## ZnGe2Cl6 in C2/c
r2SCAN+rVV10 shifted to the HSE06 gap results
direct absorption onset at α = 1 μm⁻¹: 4.01 eV
calculated absorption threshold measured from the band-gap energy: 0.05 eV
direct absorption onset at α = 10 μm⁻¹: 4.22 eV
α at 589 nm (direct transitions only): 0.00 per μm
ideal solar cell efficiency for a 0.5 μm thick absorber with direct absorption only: 0.0 %

## Mg$_{14}$CdZnO$_{16}$ in Pmmm, No. 47
r2SCAN meta-GGA results
effective mass of electrons along the crystallographic a axis: 0.35 m_e
electron effective mass along b: 0.36 m_e
effective mass of electrons along the crystallographic c axis: 0.39 m_e

## ZrVO$_{4}$ in P2/c, No. 13
r2SCAN+U shifted to the HSE06 gap results
static refractive index n(0): 2.29
high-frequency relative permittivity: 5.23
optical constant n at 589 nm: 2.36
long-wavelength birefringence: 0.133
Δn(589 nm): 0.146
Abbe number (ν$_{d}$): 23

## Zr$_{3}$Fe$_{8}$Ga in R3m, No. 160
r2SCAN meta-GGA results
V$_{zz}$ at the Ga nucleus: -0.28 ×10²¹ V/m²
quadrupole asymmetry parameter for gallium: 0.00
magnitude of the Ga quadrupole coupling constant: 1.17 MHz
highest ν$_{NQR}$(Ga): 0.585 MHz

## C$_{15}$H$_{6}$F$_{4}$INO in P2$_{1}$, No. 4
r2SCAN+rVV10 results
calculated smallest direct band-gap energy E$_{g}$,dir: 3.05 eV
calculated energy gap including spin-orbit interaction: 3.02 eV

## BaMgInAl$_{2}$ in Imm2, No. 44
r2SCAN meta-GGA results
formation energy: -0.32 eV per atom

## MgAlNpO$_{6}$ in P$\bar{3}$1c, No. 163
r2SCAN + SOC results
energy separation of the spin-split valence bands: 0.00 meV
coefficient α of the SOC-induced valence-band spin splitting: 0.00 eV Å
CB spin splitting: 0.00 meV
spin-splitting strength α in the conduction band: 0.00 eV Å

## ZrTi$_{3}$Fe$_{4}$ in P4/mmm, No. 123
r2SCAN meta-GGA results
saturation magnetic polarisation J$_{s}$: 0.26 T
DOS spin polarization at E$_{F}$: -19 %

## C8H20N2O4 in P-1
r2SCAN+rVV10 results
elastic constant C$_{44}$: 5.8 GPa
elastic constant C$_{55}$: 6.4 GPa
elastic constant C$_{66}$: 6.1 GPa
elastic constant C$_{14}$: -0.2 GPa
elastic constant C$_{15}$: 3.0 GPa
elastic constant C$_{16}$: 1.3 GPa

## Sc$_{6}$C$_{3}$Se$_{2}$ in C2/m, No. 12
r2SCAN meta-GGA results
partial DOS of Sc 3d states at E$_{F}$ per eV and Sc atom: 0.57
partial DOS of C 2p states at E$_{F}$ per eV and C atom: 0.030
partial DOS of Se 4p states at E$_{F}$ per eV and Se atom: 0.029

## PbZrCl$_{6}$ in C2/m, No. 12
r2SCAN shifted to the HSE06 gap + SOC results
index of refraction for b-polarized light (589 nm): 1.98
n (λ = 589 nm, E at 24° to c): 2.09
refractive index at 589 nm for light polarized at 39° to a: 2.18

## Na$_{6}$InBr$_{8}$ in Fm$\bar{3}$m, No. 225
HSE06 hybrid DFT results
calculated band-gap energy: 0.62 eV

## A-site-ordered BaNdMn$_{2}$O$_{6}$
r2SCAN+U results
λ at the reflectance dip: 500 nm
reflectivity at the dip: 6 %

## Ca$_{2}$Rh$_{2}$O$_{7}$ in Fd$\bar{3}$m, No. 227
HSE06 hybrid DFT results
calculated energy gap for one spin direction: 2.99 eV

## Cs$_{2}$Sn(NH$_{2}$)$_{6}$ in P$\bar{3}$, No. 147
r2SCAN+rVV10 shifted to the HSE06 gap results
static refractive index n(0): 1.74
high-frequency relative permittivity: 3.04
optical constant n at 589 nm: 1.77
long-wavelength birefringence: 0.040
Δn(589 nm): 0.049
Abbe number (ν$_{d}$): 37

## BaZn2(PO4)2 in P21/c
r2SCAN meta-GGA results
bulk modulus: 62 GPa